crystal  space group  case  method  result  experiment
LiSc2Ni2CuSn2  R3m  (01-15) surface, no spin  DFT (r2SCAN)  surface energy 1.39 J m-2  -
3R-TaS2  R3m  -  vdW-DF-cx  magnetic moment 0.00 Bohr magnetons per atom  -
ScHfCu4  P4/mmm  -  DFT-PBEsol  formation enthalpy -0.20 eV atom⁻¹  -
GeTe2  P-3m1, trigonal  -  rev-vdW-DF2  theoretical band gap 0.00 eV  GeTe2 (amorphous): optical gap 0.85 eV (film, as-deposited, 100 nm thick, Tauc plot)
ZnAl2SiN4  Pmn21  temperature: 300  Boltzmann equation in PET-MAD, on a structure that the potential relaxed and DFT didn't  mean lattice thermal conductivity κL at 300 K (BTE, machine learning potential) 60.23 W m-1 K-1; lattice thermal conductivity (LTC) along the highest-LTC direction, MLFF-based BTE, 300 K 61.75 W m-1 K-1; lowest directional lattice thermal conductivity at 300 K from the Boltzmann transport equation with a machine-learning interatomic potential 57.31 W m-1 K-1; MLIP-based Boltzmann-transport lattice thermal conductivity anisotropy (highest/lowest direction) at 300 K 1.08; MLIP-BTE average κ_lat at 300 K with no isotope scattering 62.64 W m-1 K-1; MLIP-predicted mean relative line width of the phonon modes at 300 K from the Peierls-Boltzmann equation 0.48 %  -
Ca5Ge4Te9  P-3m1, trigonal  -  r2SCANh  magnetic moment 0.00 Bohr magnetons per atom  -
HgZrHSCl  P3m1, trigonal  carriers: electrons, per-atom: 0.05  DFT (r2SCAN)  Tc at 0.05 e/atom electron doping (r2SCAN) 8.8 K; anisotropic Tc at a doping of 0.05 electrons per atom (r2SCAN) 8.7 K; r2SCAN electron-phonon coupling constant λ at a doping of 0.05 electrons per atom 0.94; Allen-Dynes logarithmic average frequency ωln for n-type doping of 0.05 carriers per atom, calculated with r2SCAN 12.1 meV  -
AgZn2AlSe4  I-42m, tetragonal  -  hybrid DFT (HSE06)  magnetic moment 0.00 Bohr magnetons per atom  -
MoO(OH)  Pmn2_1, orthorhombic  -  r2SCAN+U, with HSE06's ε∞  highest zone-centre vibrational frequency including the LO shift 2575 1/cm  -
Ba7SrCaSi12O15(CN2)6N8  P1  -  PBE0  atomic volume 15.3 Å^3/atom  -
C15 ZrV2  Fd-3m  no spin  DFT (r2SCAN)  formation enthalpy 0.09 eV atom⁻¹  -
SrBr2·6H2O  P321, trigonal  -  r2SCAN+rVV10  formation enthalpy -1.28 eV atom⁻¹  formation enthalpy -2528 kJ/mol for SrBr2(H2O)6 (298.15 K)
RbTeO3  Fm-3m, cubic  -  DFT (r2SCAN)  formation enthalpy -1.27 eV atom⁻¹  -
MgNiPd2O6  Cmmm, orthorhombic  -  r2SCAN+U  formation enthalpy -1.19 eV atom⁻¹  -
ZnSnSe3  P222_1, orthorhombic  -  r2SCAN+rVV10  theoretical band gap 1.35 eV  -
Mg4CuAg3Sb4  I-4c2  -  r2SCAN+rVV10  theoretical density 6.23 g/cm3; E_hull (compound itself excluded from the hull) 53 meV/atom; cohesive energy of the solid 2.91 eV atom⁻¹  -
CsBaP  Pbcn, orthorhombic  -  r2SCAN+rVV10  formation enthalpy -0.91 eV atom⁻¹  -
AlCrO3  R3c  -  r2SCAN+U  largest atomic magnetic moment 2.47 Bohr magnetons; μ_0M_s 0.77 T; FM stabilisation energy against the most favourable competing order 8 meV per magnetic atom  -
Co2PdSn4  R-3m  -  DFT-PBEsol  shear modulus of elasticity 50 GPa; Young's modulus (Y) 132 GPa  -
Nd2MoO6  C2/c, monoclinic  temperature: 300  DFT (r2SCAN)  lattice thermal conductivity along the most conductive direction at 300 K (BTE, r2SCAN) 3.06 W m-1 K-1; directionally averaged lattice thermal conductivity κl at 300 K for a monoisotopic composition (Peierls–Boltzmann equation, r2SCAN) 2.67 W m-1 K-1; fractional four-phonon contribution to the inverse lifetime of heat-carrying phonons at 300 K from Boltzmann transport theory at the r2SCAN level 5.8 %; mean free path above which phonons carry half of the heat at 300 K (Boltzmann transport, r²SCAN) 25.3 nm; BTE-calculated LTC along the a axis at 300 K using r2SCAN 2.78 W m-1 K-1; phonon thermal conductivity along b at 300 K from r²SCAN Boltzmann transport calculations 2.31 W m-1 K-1  -
Ca2Bi2TiTa2O12  Pc, monoclinic  -  DFT (r2SCAN)  theoretical band gap 2.86 eV  -
H12B3P2N  Amm2, orthorhombic  -  r2SCAN+rVV10  atomic volume 8.8 Å^3/atom  -
Y3InN2  P63/mmc  -  DFT (r2SCAN)  shear modulus of elasticity 71 GPa; Young's modulus (Y) 174 GPa  -
GaCrO3  R3c  -  hybrid DFT (HSE06)  theoretical band gap 4.43 eV  -